Simulation summary

We ran r2SCAN+U on Cu$_2$O$_4$Pb$_3$ [P4/mnc] and found that its E$_{form}$ is -1.03 eV atom⁻¹.

When B$_5$NiV$_3$ [Cmcm] is calculated with r2SCAN, the atomic volume is 8.4 Å³/atom.

When CuGaGe$_2$Te$_6$ [C222] is calculated with HSE06, the magnetic moment per atom is 0.00 μB per atom.

When BC$_{14}$NSi$_{16}$ [P1] is calculated with HSE06, the HSE06 hole complexity factor is 3.5, the m$_h$* in the lightest direction (HSE06) is 0.23 m₀, the minimum vertical separation between the two highest valence bands near the VBM (HSE06) is 0.46 eV, the assured hole complexity factor calculated with the HSE06 hybrid functional is 3.5 and the assured hole density-of-states effective mass (HSE06) is 1.29 m₀.

When AlFe$_5$S$_8$ [P3m1] is calculated with r2SCAN+DMFT at 600 K with no U on the anions and a fixed double counting, the DMFT luminous transmittance of a 10 nm thick metallic film is 54 %, the paramagnetic gap from the DMFT optics calculation is 0.0 eV, the ratio of DMFT to DFT optical spectral weight up to 0.5 eV is 90 %, the optical absorption coefficient α at λ = 5000 nm (DMFT) is 18.8 per μm, the DMFT reflectance at 5000 nm is 75 % and the solar-weighted absorptance of a smooth, flat surface from dynamical mean-field theory is 58 %.

When ClLiSZn [R3m] (temperature: 300) is calculated with Boltzmann equation in PET-MAD, on a structure that the potential relaxed and DFT didn't, the Tr(κ$_L$)/3 at 300 K (BTE, ML interatomic potential) is 11.90 W/m-K, the largest principal value of the lattice thermal conductivity tensor at 300 K (machine learning interatomic potential, phonon BTE) is 14.21 W/m-K, the MLIP-BTE phonon thermal conductivity at 300 K, minimised over all directions is 7.29 W/m-K, the lattice thermal conductivity anisotropy ratio κ$_{max}$/κ$_{min}$ at 300 K (BTE, machine-learned potential) is 1.95, the directionally averaged lattice thermal conductivity κ$_L$ of the isotopically pure crystal at 300 K from the phonon BTE with an ML potential is 12.46 W/m-K and the mean relative phonon linewidth at 300 K (BTE, machine-learning potential) is 1.89 %.

We ran B3LYP on Ge$_3$Se$_4$Sr [R3m] and found that its calculated direct gap E$_g$^dir is 1.97 eV, its calculated band gap in the presence of spin-orbit coupling is 1.85 eV, its ρ is 4.41 g/cm³ and its energy above the lowest-energy combination of other phases is 53 meV per atom.

When Ta9Co8CuGa2Ge7 [I-4m2] (temperature: 300) is calculated with Boltzmann equation in r2SCAN, the mean phonon thermal conductivity at 300 K calculated with the r2SCAN functional is 17.9 W/m-K and the mean phonon Γ/ω at 300 K (r2SCAN BTE) is 0.46 %.

When Cu₂LaSSi₂Sr₂ [R3̄m] is calculated with r2SCAN, the E$_{form}$ is -1.01 eV atom⁻¹.

We ran r2SCAN, from the Fermi surface on Ba₂HfNbO₆ [Fm3̄m, cubic] and found that its directionally averaged Drude plasma energy is 2.78 eV.

We ran r2SCAN on Hf$_2$N$_2$O [P-3c1] and found that its modulus of rigidity is 104 GPa and its elastic modulus is 269 GPa.

When O$_{13}$Si$_2$W$_3$ [P-1] is calculated with r2SCAN+U, of the electrons alone, at long wavelengths, the birefringence δ is 0.253 and the refr. index is 1.999.

We ran r2SCAN+U on LiNiPO4 [Cmcm] and found that its magnetic moment per atom is 0.00 μB per atom.

When the (-112) surface of As$_2$Cs$_2$O$_{16}$SnTiW$_2$ [P1] is calculated with r2SCAN, the surface formation energy is 0.44 J m⁻².

When Al$_2$B$_3$ [R-3m] is calculated with LDA, the modulus of rigidity is 108 GPa and the elastic modulus is 269 GPa.

When the (10-10) surface of HfO$_9$Si$_3$Tl$_2$ [P6$_3$/m] is calculated with r2SCAN, the ionization energy is 6.52 eV.